Calculated properties

| crystal | symmetry | system | functional | remark | highest phonon wavenumber at q = 0 (without LO–TO splitting) [1/cm] |
|---|---|---|---|---|---|
| Ge3Si2C | P3m1, No. 156 | (10-10) biaxial strain, ε = -1% | DFT (PBEsol) | without LO-TO splitting | 752 |
| Pt2V | Cmcm, No. 63 | - | MACE-MPA-0 (machine-learned potential) | without LO-TO splitting | 198 |